DFT results

ωB97X-D3(BJ) gives the abstraction RhH(CO)₄(g) + CF₃(g) → Rh(CO)₄(g) + CHF₃(g) an internuclear separation of the reacting Rh–H bond in the first reactant of 1.58 angstrom, a Rh–H Mayer bond order in the first reactant (reacting bond) of 0.78 and a Hirshfeld stockholder charge of the first reactant's rhodium atom of 0.16 e.